{"compound": "NbN", "space_group": "P-6m2", "system": "Sb migration by the vacancy mechanism, on N's site, paired with a vacancy of N, rich limits set by the pure elements or spontaneous vacancies, ignoring other compounds", "method": "r²SCAN", "remark": "this method missed its lab check; a structure wasn't relaxed in its final electronic state; diffusion in real samples may be far faster", "activation energy of diffusion with equilibrium vacancies (Nb-rich) [eV]": 5.68, "activation energy of diffusion with equilibrium vacancies (N-rich) [eV]": 8.34}
{"compound": "amorphous SiO2 with 4.1 F per nm²", "system": "etch step (*O)2SiF2 + Cl(g) → (*O)SiClF2 + *O• (Cl• breaking the Si-O back bond, from the Si side; once the site has reacted with 1 HF), at a site where one Si atom starts bonded to F at 1.56, F at 1.57, O at 1.60, O at 1.60 Å, 1.45 nm² cell", "method": "rev-vdW-DF2//r2SCAN+rVV10", "remark": "not checked against measurements; one patch of a glass that a learned potential made; one site of one small amorphous model; the surface is metastable, as it has a lower form; without the halogen atom's spin-orbit coupling", "adsorption energy before reaction (negative if bound) [eV]": -0.36}
{"compound": "the reaction Al(N(CH3)2)3* → Al(N(CH3)2)2* + N(CH3)2* on Al/Sc-terminated Al3Sc(111) precovered with 7.9 Br per nm²", "system": "2.03 nm² cell", "method": "r2SCAN+rVV10//rev-vdW-DF2", "remark": "the same calculation in rev-vdW-DF2 missed its lab check on clean surfaces' barriers; the surface itself rearranges; the layer rearranges into a higher form than its reference, and a lower one may exist; only an estimate, as no saddle converged; it binds differently on the clean surface", "energy of the transition state less that on the clean surface, both relative to the gas [eV]": 3.04}
{"compound": "SiH3SiHSiH3 on Si-terminated IrSi(011) (cell axes b < a < c) pre-covered with 7.6 Si/nm²", "system": "slab cell with a surface area of 1.57 nm²", "method": "RPBE//rev-vdW-DF2", "remark": "the same calculation in rev-vdW-DF2 missed its lab check on clean surfaces; an adsorbate has partly split; an adsorbed state may be short-lived", "change in adsorption energy from the clean surface (positive if weaker) [eV]": 1.02}
{"compound": "amorphous In-Ga-Zn-O (In:Ga:Zn = 1:2:1)", "system": "O atom (bonded to 2 In and 1 Zn; 2.53 Å from the defect) at interstitial H (charge +1; as a hydroxyl; nearest metals Zn at 2.4 Å, Ga at 2.4 Å, In at 2.6 Å, In at 2.6 Å and In at 2.7 Å)", "method": "HSE06 on r2SCAN geometries", "remark": "such values missed their lab check; a learned potential made the glass", "quadrupole coupling C_Q of ¹⁷O [MHz]": 4.90}
{"compound": "normal spinel Al2MgO4", "system": "Ce-for-Al substitution (Ce_Al)", "method": "DD-RSH-CAM", "remark": "less sure for a partly filled d or f shell; a charge may not be stable; the host's gap may be too wide; not checked against measurements", "transition level above valence band (-1/-2) [eV]": 9.03, "transition level below conduction band (-1/-2) [eV]": 0.21}
{"compound": "wurtzite GaN", "system": "Sn–Cd complex (Sn_Ga–Cd_Ga), lowest-energy structure taken separately for each charge", "method": "HSEsol", "remark": "not checked against measurements", "lowest principal value of the elastic dipole (positive if it expands the crystal) (charge 0) [eV]": 17.7, "middle principal value of the elastic dipole (positive if it expands the crystal) (charge 0) [eV]": 18.9, "highest principal value of the elastic dipole (positive if it expands the crystal) (charge 0) [eV]": 19.1}
{"compound": "O2Ru", "space_group": "P42/mnm, #136", "system": "fluorine trapped by the oxygen vacancy, F coordination: 3 Ru + 1 O", "method": "PBEsol on rescaled r2SCAN geometries", "remark": "not checked against measurements; run without spin, though r2SCAN would give the crystal moments", "binding energy of interstitial F to the vacancy (positive if they attract, without zero-point energy) [eV]": 5.94, "binding energy of interstitial F to the vacancy (positive if they attract, with zero-point energy from r2SCAN) [eV]": 5.94}
{"compound": "O vacancy plus 2 H near the a-HfO2/a-SiO2 heterointerface, model 2", "system": "within non-crystalline HfO2, 1.0 Å from interface no. 1", "method": "r²SCAN", "remark": "one site in one model; a metastable level in HSE06; the same calculation in HSE06 missed its lab check", "transition level above valence band of amorphous HfO2 (+2/+1) [eV]": 3.83, "transition level above valence band of amorphous HfO2 (+1/0) [eV]": 0.92}
{"compound": "hydroxylated monoclinic ZrO2(001), with 7.5 bridging OH per nm²", "system": "reaction O-Zr(C5H5)(NMe2)2* + H2O → O-Zr(C5H5)(NMe2)(OH)* + HNMe2 (co-reactant's ligand exchange; following O-H* + ZrCp(NMe2)3 → O-Zr(C5H5)(NMe2)2* + HNMe2; the grafted Zr is bonded to two O and one OH of the surface), A_cell = 1.07 nm²", "method": "RPBE//r2SCAN+rVV10", "remark": "r2SCAN+rVV10 missed its lab check on barriers; a higher saddle may lie on the way; the barrier may be largely the molecule's release from another site", "activation barrier (from the adsorbed state) [eV]": 0.88, "transition-state energy (relative to the separated reactants) [eV]": 0.69, "reverse barrier (from the adsorbed products) [eV]": 1.31}
{"compound": "a shorted capacitor of polar (Pca21) HfO2 (001) between Mo(110) electrodes", "system": "8 cation planes thick, bcc Mo strained to fit the film, abrupt single-domain model, polarization counted from cubic fluorite, with 1/2 O added and 1/2 H added for each outermost cation at its top interface, at the top electrode", "method": "LDA on r2SCAN+rVV10 geometries", "remark": "the same calculation in r2SCAN+rVV10 missed its lab check; includes any change in the interface's bonding", "change in the electron barrier on polarization switching (pointing away from the electrode minus toward it) [eV]": 0.14}
{"compound": "InGaZnO4 (amorphous)", "system": "reaction Ga-O + NH3 → Ga-NH2 + H-O of one molecule with one Ga-O bond, at a 1.84 Å scissile bond chosen as representative, where the attacked gallium has 4 O ligands and the leaving oxygen binds 2 Ga and 1 Zn at 115° and 122° to the bond", "method": "transition-state theory on r2SCAN+rVV10", "remark": "not checked against measurements; a learned potential made the glass; other bonds change too; may be several orders of magnitude too high; the search is unsure in glasses with a metal; includes the molecule's move from another atom, where it may react more easily; the attacked bond doesn't fully break; no tunnelling or back reaction", "log10 of the rate constant in s⁻¹ (once the molecule is beside the bond, 25 °C)": -1.1}
{"compound": "m-HfO2 (001) slab in vacuum (P21/c, 6 cation layers)", "system": "p(2×1), clean surfaces, 1 substitutional Ba at Hf sites with 1 O vacancy per 53 Å² cell, dopants in the middle of the film", "method": "PBEsol on r2SCAN+rVV10 geometries", "remark": "not checked against measurements", "solution energy (taking up rock-salt BaO and giving off monoclinic HfO2) [eV per Ba]": 2.067, "magnitude of the change on doping in the vacuum-level step [eV]": 0.11}
{"compound": "otherwise adsorbate-free In0.25Ga0.75N(10-10) surface", "system": "reaction NH3(g) + CH3* → NH2* + CH4(g) (exchange with a surface group; the molecule's H atom bonds to the surface group's C atom, and the rest of the molecule stays on the surface) at a surface Ga atom, neighbouring N site occupied by H, cell area 1.39 nm²", "method": "r2SCAN+rVV10", "remark": "one random arrangement of the alloy; the saddle covers only a later part of the step", "zero-point correction to the activation barrier (from the adsorbed state) [eV]": -0.16, "zero-point correction to the transition-state energy (relative to the separated reactants) [eV]": -0.03}
{"compound": "the gas-phase ligand exchange SiH(CH2CH3)(CH3)2 + Zn(C2H5)2 → SiH(CH2CH3)2(CH3) + Zn(C2H5)(CH3)", "method": "ωB97X-D3(BJ)", "Si-C distance (reacting bond in the first reactant) [Å]": 1.87, "Si-C Mayer bond order (reacting bond in the first reactant)": 1.11, "Hirshfeld charge on the Si in the first reactant [e]": 0.35, "Zn-C distance (reacting bond in the second reactant) [Å]": 1.96, "Zn-C Mayer bond order (reacting bond in the second reactant)": 0.97, "Hirshfeld charge on the Zn in the second reactant [e]": 0.48}
{"compound": "monoclinic HfO2", "space_group": "P21/c, #14", "system": "Ti–Mg complex (Ti_Hf–Mg_Hf), net magnetization 0 μB (q = 0), 1 μB (q = -1), metastable geometry for q = -1", "method": "HISS", "remark": "one charge is never the lowest (negative U); such values missed their lab check", "emission width at 0 K (electron capture at charge 0) [eV]": 0.65}
{"compound": "Ge(110) with one H bonded to every outermost Ge atom", "system": "etch step (*Ge)(*GeH)2GeBr + Br2(g) → (*Ge)(*GeH)GeBr2 + *GeHBr (Br2 breaking the Ge-Ge chain bond), 1.36 nm² slab cell", "method": "rev-vdW-DF2//r2SCAN+rVV10", "remark": "not checked against measurements; a ligand bridges two atoms, which the equation doesn't show; other bonds change too", "reaction energy (from the separated reactants to the product) [eV]": -0.14}
{"compound": "Cu2O", "space_group": "Pn-3m, #224", "system": "H interstitial (H_i), charge +1, Cs symmetry, local vibrational mode: the 2nd highest of 6 found about its light atoms, a bend or wag of H across its bond to O", "method": "HSE06 at r2SCAN's lattice", "remark": "the structure may be metastable in r2SCAN", "harmonic wavenumber [cm-1]": 864}
{"compound": "Ga dangling bond with N_3 back-bonding and an added H, near the SiO2-on-GaN(1-100) interface", "system": "0.7 Å deep in GaN, measured from interface 2", "method": "HISS", "remark": "one site in one model; a lower structure may be missing; not checked against measurements", "passivation reaction energy (negative if exothermic) exchanging atoms with H2 molecules (Fermi level at mid-gap of GaN) [eV]": 0.16}
{"compound": "Si–O scission by 2 HF(aq) in the Si(OH)F2-OSi(OH)3 cluster representing SiO2", "system": "explicit solvation by 3 extra waters, 1 molar etchant in preassociated form, associative channel", "method": "PBE0-D3(BJ)/SMD//B3LYP-D4", "remark": "this method missed its lab check", "Gibbs energy barrier at 25 °C (largest rise from the reactants or any minimum reached first) [kJ/mol]": 35.0, "log10 of the Eyring rate per bond in s⁻¹ (25 °C, 1 mol/L of preassociated etchant)": 6.7}
{"compound": "pristine (110) surface of rutile SnO2", "system": "ordered monolayer of the thiol C10H5F17S (R-SH → RS* + H*, R = 1H,1H,2H,2H-perfluorodecyl, H* on a surface anion), coverage 3.11 molecules nm⁻², 2 per surface cell", "method": "optB88-vdW on rev-vdW-DF2 geometries", "remark": "not checked against measurements; sensitive to the slab's thickness", "reaction energy per molecule (from the uncoated surface and the gas, negative if favourable) [eV]": -2.94}
{"compound": "N/W(211) (single adatom)", "method": "GGA-PBEsol", "distance to the nearest W atom (at the easiest hop's saddle) [Å]": 1.93, "height above the clean surface's outermost atom (at the easiest hop's saddle) [Å]": 0.53, "Bader charge (at the easiest hop's saddle) [e]": -1.25, "magnitude of its Hirshfeld spin moment (at the easiest hop's saddle) [μB]": 0.00}
{"compound": "gaseous MoCl3F", "method": "PBE0-D3(BJ)//ωB97X-D3(BJ)", "remark": "the singlet is spin-contaminated, so the true gap may be twice this", "energy of the singlet relative to the triplet [kJ/mol]": 36.0}
{"compound": "Mo", "space_group": "Im-3m, #229", "system": "(100) cleavage through a layer of substitutional Bi on Mo sites, Bi coverage 2.52 atoms nm⁻² or 1 per 4 primitive 1×1 cells, no net cell charge, cleavage through a 1.58 Å interlayer gap", "method": "r2SCAN+rVV10 on r2SCAN geometries", "remark": "not checked against measurements; r2SCAN probably overstates the clean faces' magnetism", "relaxed work of separation (both faces together) [J/m²]": 5.67}
{"compound": "the reaction Rh(acac)(cod)* → Rh(cyclo[CH2CH2CHCHCH2CHCHCH])(acac)* + H* on Rh(211) precovered with 11.2 B per nm²", "system": "1.78 nm² cell, acac: acetylacetonate, cod: 1,5-cyclooctadiene", "method": "rev-vdW-DF2", "remark": "this method missed its lab check on clean surfaces' barriers; the surface itself rearranges; the barrier may be far too high, as the path may not begin at the reactant's lowest pose", "activation barrier from the adsorbed reactant [eV]": 0.86}
{"compound": "MgO", "space_group": "Fm-3m", "system": "Mn on Mg's site, charge +2, spin 3/2, about Oh symmetry, nucleus: O with 1 Mn at 1.93 Å and 5 Mg at 2.13 to 2.34 Å, 1.93 Å from the atom with the most spin, mean of 6 alike", "method": "HSE", "principal ¹⁷O hyperfine value (smallest in size) [MHz]": -4.11, "principal ¹⁷O hyperfine value (middle in size) [MHz]": -4.11, "principal ¹⁷O hyperfine value (largest in size) [MHz]": 6.66, "core-polarization part of the isotropic ¹⁷O hyperfine coupling [MHz]": -0.48}
{"compound": "La atom dissolved interstitially in amorphous Y2Si2O7", "system": "net charge +1, mean of per-cell minimum-energy sites", "method": "r²SCAN", "remark": "a learned potential made the glass", "Bader charge of La [e]": 2.20, "net spin moment [μB]": 0.0}
{"compound": "elementary step SiI3CH3* → CH3* + SiI3* over the Si termination of C49-TiSi2(021) indexed with a < c < b", "method": "rev-vdW-DF2", "remark": "not checked against measurements; the surface itself rearranges; an adsorbate has partly split", "reaction energy (each species adsorbed separately) [eV]": -1.27}
{"compound": "gaseous MgCl(NHtBu)", "system": "name: (tert-butylamido)chloromagnesium", "method": "CCSD(T)//ωB97X-D3(BJ)", "remark": "not checked against measurements", "vertical ionization energy [eV]": 8.19, "adiabatic ionization energy [eV]": 7.93, "adiabatic electron affinity [eV]": 0.67, "anion vertical detachment energy [eV]": 1.37}
{"compound": "indium gallium oxide (amorphous, 3 In per 1 Ga)", "system": "pristine", "method": "LAK ΔSCF on r2SCAN geometries", "remark": "such values missed their lab check; a learned potential made the glass", "change in the mean binding-energy difference O 1s less In 3d (relative to crystalline In2O3, highest of 8 quenched samples) [eV]": 0.01, "scatter (1σ) of the change in the mean binding-energy difference O 1s less In 3d (over 8 quenched samples) [eV]": 0.03}
{"compound": "amorphous Ga-Zn oxide (Ga:Zn = 2:1)", "system": "O atom (neighbours Ga at 1.82 Å (which has 5 O), Zn at 1.90 Å (4 O), Zn at 1.94 Å (4 O)), defect-free, quenched sample 3, 1 eV broadening, energy scale calibrated to ZnO's measured peak", "method": "r2SCAN with a full core hole", "remark": "such values missed their lab check; a learned potential made the glass", "onset of the O K-edge absorption (where the cross-section reaches 0.25 Mb) [eV]": 532.28, "centroid of the O K-edge absorption (over 528 to 548 eV) [eV]": 538.66, "peak energy of the O K-edge absorption (1st of 3 peaks) [eV]": 535.3, "peak energy of the O K-edge absorption (2nd of 3 peaks) [eV]": 538.5, "peak energy of the O K-edge absorption (3rd of 3 peaks) [eV]": 542.2}
{"compound": "the reaction CH3CH2CH2* → CH3CHCH2* + H* on Al/Cu-terminated θ-CuAl2(101)", "method": "rev-vdW-DF2", "remark": "not checked against measurements", "reaction energy (each species adsorbed separately) [eV]": 0.67}